| Formula | Symmetry | Case | Theory | Formation energy [eV per atom] |
|---|---|---|---|---|
| Y₃Fe₂Si₄ | Amm2 | - | r2SCAN meta-GGA | -0.65 |
| Ni₂Zr(CN₂)N₂ | P2₁/c | - | r²SCAN+rVV10 | -0.50 |
| MgMnFeS₃ | P3m1 | - | r²SCAN+rVV10 | -1.04 |
| LiBe₃ZnAs₃ | R3m | no spin | r2SCAN meta-GGA | -0.26 |
| Ni₃TiTe₅ | P6₃/mmc | - | r²SCAN+rVV10 | -0.15 |
| Ti₂CoB₆ | Pmma | - | r2SCAN meta-GGA | -0.71 |
| WCo₃B₂ | R3̄m | - | r2SCAN meta-GGA | -0.17 |
| Y2Ir3In | R-3m | - | r2SCAN meta-GGA | -0.71 |
| GeTaO₄ | Cmcm | - | r2SCAN meta-GGA | -2.31 |
| OsNbO₄ | Pca2₁ | - | r2SCAN meta-GGA | -1.99 |
| scandium aluminate perovskite | Pnma | - | r2SCAN meta-GGA | -3.57 |
| NiUO₄ | I4₁md | - | r²SCAN+U | -2.63 |
| PtVSbS6 | P312 | - | r²SCAN+rVV10 | -0.56 |
| BaMgSbBr | P4/nmm | - | r2SCAN meta-GGA | -1.49 |
| Mg₃Co₄Ge₃ | P4/mmm | - | r2SCAN meta-GGA | 0.01 |
| In₂VO₅ | Pna2₁ | - | r²SCAN+U | -2.14 |
| Ti3S4F | P-3c1 | - | r²SCAN+rVV10 | -1.94 |
| AgZn3ScSe5 | R3m | - | r²SCAN+rVV10 | -1.00 |
| Mg₈Co₃Cu₅Sb₈ | R3m | - | r2SCAN meta-GGA | -0.27 |
| GeBN2Cl | P1 | - | r²SCAN+rVV10 | -0.91 |
| Rb₂NaMoO₃F₃ | R3m | no spin | HSE06 hybrid DFT | -2.51 |
| BaCoPtO4 | P1 | - | r²SCAN+U | -1.59 |
| NaBaB₁₁C | P4mm | - | r²SCAN+rVV10 | -0.33 |
| MgInSiN₃ | P4₂nm | - | r2SCAN meta-GGA | -0.86 |